Computed values

Formula; Space group; Functional; Result
Lu2SO2; Ima2; r²SCAN; average distance between O and its 4 nearest neighbours 2.253 Å
Hf₃Zr₃N₆SO₂; Cm; r²SCAN; "average distance between O and its 4 nearest neighbours 2.370 Å; average distance between S and its 4 nearest neighbours 2.540 Å"
Li₂Ga₂S₃O; Pc; PBEsol; "average distance between O and its 4 nearest neighbours 1.930 Å; average distance between S and its 4 nearest neighbours 2.362 Å"